GGA-PBEsol run on FeMnB8 (P2/m) finished: average Mn-site bond length (12 nearest neighbors) = 2.135 Å
GGA-PBEsol run on Mn3CoFe3 (Cm) (remark: doubtful) finished: average Mn-site bond length (12 nearest neighbors) = 2.423 Å